DFT results

1. Sb2SeS3 [Cm]: rVV10 volume per atom 26 Å³ per atom
2. CaCu2As2 [P-3m1], Ge substituting for As, 1 in 18: vdW-DF2 (remark: doubtful: it includes the strain energy of another functional's geometry) substitution energy E_sub 0.5 eV
3. calcium platinum arsenide (CaPtAs) [P-6m2, hexagonal], (11-20) face, 6.3 Å film: PBEsol WF 3.7 eV
4. palladium telluride (Pd3Te8) [R-3, rhombohedral], neutral Pd_{Te} center (4-fold site), 33-atom cell, Pd-rich: r2SCAN+SOC (remark: doubtful: it includes the strain energy of another functional's geometry) ΔEf 0.3 eV